rutile O₂Ti, Ti-site W (W(Ti)), charge 0, spin 1, about Cs symmetry, nucleus: Ti with 6 O at 1.99 to 2.06 Å, with the most spin by DFT-HSE06 (remark: hardly checked against measurements for such a metal; much of the isotropic part may be the PAW potential's error; the orbital term is left out, and may be large) => ⁴⁷Ti Fermi contact term a_iso 16.0 MHz
tetragonal O₃SrTi in I4/mcm, Ti-site vanadium, charge -1, spin 1, about C1 symmetry, nucleus: Ti with 6 O at 1.85 to 2.04 Å, 3.87 Å from the atom with the most spin by PBEsol on HSE06 geometries (remark: hardly checked against measurements for such a metal; some of the distortion may be the host's own) => ⁴⁷Ti Fermi contact term a_iso 2.11 MHz, A_dip(⁴⁷Ti) (A∥ = A_iso + 2A_dip) -0.30 MHz